At the DFT-HSE06 level, the complex formed by a tin vacancy defect and an antimony dopant on a tin site in rutile SnO$_{2}$ (charge -2, spin 1/2, about C1 symmetry, nucleus: Sn with 6 O at 1.94 to 2.10 Å, 4.73 Å from the atom with the most spin) (remark: not fully relaxed; the isotropic part lacks core polarization) shows an isotropic ¹¹⁹Sn hyperfine coupling a of 12.3 MHz and an axial ¹¹⁹Sn hyperfine coupling b (A∥ = a + 2b) of -1.12 MHz.